First-principles data

crystal & symmetry & theory & magnetic moment per atom [μ_B/atom] \\
\hline
FeCo2PdN & P4/mmm & OFR2 & 1.24 \\